Computed values

r2SCAN+SOC run on TiTaSb (space group I4/mmm), (001) surface, 7.1 Å film finished: surface energy γ = 0.8 J m⁻²
HSE run on Sc4AuGa3 (space group P4/mmm, tetragonal), neutral gold on the gallium site (Au(Ga)) (site 1 of 2), 32-atom supercell, elemental reference states (remark: doubtful: it includes the strain energy of another functional's geometry) finished: formation energy E_f = -0.6 eV
LDA run on Co2NiAl (space group I-4m2, tetragonal), (100) surface plane, 5.4 Å slab finished: surface energy γ = 2.8 J m⁻²
LAK run on SrAuP (space group P63/mmc, hexagonal), (11-20) surface plane, 8.6 Å slab finished: E_vac − E_CBM = 3.0 eV